r2SCAN run on Si solute atom at the Σ9 (221) symmetric tilt grain boundary about the [11̄0] axis in body-centred cubic Mo, substituting for Mo 0.8 Å from the boundary plane, one solute atom per 0.89 nm² (remark: this method missed its lab check) finished: solute segregation energy, referenced to a substitutional site in bulk Mo (negative values favour segregation) = -0.70 eV